Calculated properties

When a (001) slab of B20 cobalt monosilicide (13.3 Å thick) is calculated with DFT-PBE, the avg. NN distance rNN is 2.319 angstrom, the slab thickness d between the centres of the outermost atoms is 11.83 angstrom and the shortest interatomic contact is 2.293 angstrom.

When a (100) slab of eta2-AlCu (4.0 Å thick) is calculated with DFT-r2SCAN, the work function is 4.43 eV.